transition-state theory on PBEsol with r²SCAN+rVV10's prefactor gives an isolated Ir adatom on Ir(111) with 0.25 ML of Pd substituted into the surface layer (remark: not checked against measurements; the added element's arrangement is assumed) a rate per path of hopping in the easiest direction (25 °C) of 3.8e-10 s⁻¹, a rate per path of hopping in the easiest direction (100 °C) of 9.6e-06 s⁻¹, a rate per path of hopping in the easiest direction (250 °C) of 1.0 s⁻¹ and a rate per path of hopping in the easiest direction (400 °C) of 610 s⁻¹.
transition-state theory on RPBE with r²SCAN+rVV10's prefactor gives an isolated Ru adatom on Ru(0001) with 0.25 ML of Au substituted into the surface layer (remark: not checked against measurements; the added element's arrangement is assumed) a rate per path of hopping in the easiest direction (25 °C) of 1.2e-13 s⁻¹, a rate per path of hopping in the easiest direction (100 °C) of 1.7e-08 s⁻¹, a rate per path of hopping in the easiest direction (250 °C) of 0.013 s⁻¹ and a rate per path of hopping in the easiest direction (400 °C) of 24 s⁻¹.
transition-state theory on PBEsol with r²SCAN+rVV10's prefactor gives a single Si adatom on Cu(111) (remark: the same calculation in r2SCAN+rVV10 missed its lab check on barriers; only a scale, as the barrier is under 3 kT) a rate per path of hopping in the easiest direction (25 °C) of 3.6e+11 s⁻¹, a rate per path of hopping in the easiest direction (100 °C) of 5.7e+11 s⁻¹, a rate per path of hopping in the easiest direction (250 °C) of 9.7e+11 s⁻¹ and a rate per path of hopping in the easiest direction (400 °C) of 1.3e+12 s⁻¹.
transition-state theory on RPBE with r²SCAN+rVV10's prefactor gives a single Cu adatom on W(110) covered by one pseudomorphic Nb layer (remark: not checked against measurements; the added element's arrangement is assumed) a rate per path of hopping in the easiest direction (25 °C) of 2.8e+08 s⁻¹, a rate per path of hopping in the easiest direction (100 °C) of 1.5e+09 s⁻¹, a rate per path of hopping in the easiest direction (250 °C) of 9.7e+09 s⁻¹ and a rate per path of hopping in the easiest direction (400 °C) of 2.8e+10 s⁻¹.
transition-state theory on r²SCAN+rVV10 with PBEsol's prefactor gives an isolated Rh adatom on Rh(111) with 0.25 ML of Au substituted into the surface layer (remark: not checked against measurements; functionals disagree on its spin; the slab's magnetism may be an artefact; the added element's arrangement is assumed) a rate per path of hopping in the easiest direction (25 °C) of 130 s⁻¹, a rate per path of hopping in the easiest direction (100 °C) of 14000 s⁻¹, a rate per path of hopping in the easiest direction (250 °C) of 3.1e+06 s⁻¹ and a rate per path of hopping in the easiest direction (400 °C) of 6.1e+07 s⁻¹.
transition-state theory on PBEsol with r²SCAN+rVV10's prefactor gives a single Co adatom on Mo(110) covered by one pseudomorphic W layer (remark: not checked against measurements; functionals disagree on its spin; the added element's arrangement is assumed) a rate per path of hopping in the easiest direction (25 °C) of 41 s⁻¹, a rate per path of hopping in the easiest direction (100 °C) of 6200 s⁻¹, a rate per path of hopping in the easiest direction (250 °C) of 1.9e+06 s⁻¹ and a rate per path of hopping in the easiest direction (400 °C) of 4.5e+07 s⁻¹.
transition-state theory on PBEsol with r²SCAN+rVV10's prefactor gives atomic Ni on a single HfS2 sheet (1T polytype, isolated adatom) (remark: the same calculation in r2SCAN+rVV10 missed its lab check on barriers) a rate per path of hopping in the easiest direction (25 °C) of 4.5e-07 s⁻¹, a rate per path of hopping in the easiest direction (100 °C) of 0.0029 s⁻¹, a rate per path of hopping in the easiest direction (250 °C) of 65 s⁻¹ and a rate per path of hopping in the easiest direction (400 °C) of 17000 s⁻¹.
transition-state theory on r²SCAN+rVV10 with RPBE's prefactor predicts that a single Ru adatom on the Co(0001) surface alloy with 25 at.% Zr in the outermost layer (remark: not checked against measurements; the added element's arrangement is assumed) has a rate per path of hopping in the easiest direction (25 °C) of 0.21 s⁻¹, a rate per path of hopping in the easiest direction (100 °C) of 110 s⁻¹, a rate per path of hopping in the easiest direction (250 °C) of 130000 s⁻¹ and a rate per path of hopping in the easiest direction (400 °C) of 6.4e+06 s⁻¹.